r2SCAN gives Sr4Ni6TeO16 (Fmm2) a magnetic moment of 0.00 μB/atom.
PBEsol gives HfNiGeSi (Pmn21) (+2.4% biaxial strain in the (010) plane) a longest distance from Ni to its first shell of neighbours of 2.446 Å and a strain normal to the (010) plane of -2.457 %.
PET-OMAD-S (machine-learned potential) predicts that HfWO4 (P2_1, No. 4) (+3.6% axial strain in the [100] direction) has a volume of 10.9 Å³/atom.
PBE+D3(BJ) predicts that ordered MgBr1.5I0.5 (P3m1, No. 156) (+1.5% axial strain in the [11-20] direction) (remark: without LO-TO splitting) has a highest zone-center phonon of 319 cm-1.
PET-OMAD-S (machine-learned potential) gives Ge5As3 (Pm-3m, No. 221) a shear modulus (Hill average) of 27.94 GPa and a Young's modulus (Hill average) of 74.90 GPa.
PBEsol gives AlB2-type CaSi2 (remark: doubtful) a mean Fermi velocity of 6.523 10⁵ m/s.
r2SCAN gives ordered Hf0.5Ti0.5O2 (I-4m2, No. 119) (-1.2% equibiaxial strain in (001)) an electron effective mass of 0.87 m_e.
PBE gives a sheet of PbSe a lowest optical phonon at the zone centre (negative if imaginary) of 32.59 cm⁻¹.